First-principles data

crystal, system, theory, remark, result
CH2CHCH adsorbed on the Rh (211) facet, -, rev-vdW-DF2, this method missed its lab check, energy of formation from CH4(g) and H2(g) 2.07 eV
CH2 adsorbed on Ru(0001) precovered with 6.9 CH3 per nm², 1.02 nm² cell, optB88-vdW//rev-vdW-DF2, the same calculation in rev-vdW-DF2 missed its lab check on clean surfaces, energy of formation from CH4(g) and H2(g) 1.11 eV; ΔΔE_ads vs. clean surface (positive = weaker binding) 0.61 eV